According to optB88-vdW, Ti2WSi2Ge4 (C2, monoclinic) (+0.8% uniaxial strain along [010]) has a density of states within about 0.2 eV of the Fermi level of 0.308 states/eV per atom.

At the DFT-PBEsol level, Li2RhGa (F-43m, cubic) (-3% biaxial strain in the (001) plane) shows a density of states within about 0.2 eV of the Fermi level of 0.323 states/eV per atom, a mean Fermi velocity of 7.643 10⁵ m/s and a mean in-plane stress, positive in tension of -2.473 GPa.

Measurements on FeBr2 (P-3m1) find an ordered moment of 4.2 μB (for Fe, 4.2 K). According to DFT (LDA), CdI2-type iron dibromide has a density of states within about 0.2 eV of the Fermi level of 0.864 states/eV per atom, a mean Fermi velocity of 1.278 10⁵ m/s, a spin polarisation near the Fermi level of -100 % and a largest spin moment on one atom of 3.530 μB.

At the PW91 level, NiIn4 (I4/mmm, tetragonal) shows a density of states within about 0.2 eV of the Fermi level of 0.485 states/eV per atom.